DFT results

According to HSE, O vacancy near the amorphous HfO₂/amorphous In₂O₃ interface (d = 0.3 Å from interface 2 into a-In₂O₃, first shell 2 Hf / 2 In) (remark: one site in one model; one charge is only metastable; the defect moves or rebonds away from this site; not converged with the cell's size; a lower structure may be missing; this method missed its lab check) has a (+2/0) charge transition level above the VBM of amorphous In₂O₃ of 3.45 eV, an E_CBM(a-In₂O₃) − ε(+2/0) of -1.41 eV, a (+2/0) charge transition level above the VBM of amorphous HfO₂ of 3.45 eV and an E_CBM(a-HfO₂) − ε(+2/0) of 2.10 eV.